Computed values

In experiments on CsO2 (I4/mmm), a = 6.25 Å (C11, CaC2 type, face-centred tetragonal cell).
Task: estimate the GGA-PBE result for tetragonal CsO2.
Answer: lattice constant a 4.464 Å and c 7.350 Å

Task: estimate the GGA-PBE result for Ni2GeSi (space group Pmc21).
Answer: lattice constant a 3.410 Å, b-axis lattice constant 5.748 Å, c 5.299 Å, mass density 6.974 g cm⁻³, mean nearest-neighbor separation 2.319 Å and minimum distance between any two atoms 2.291 Å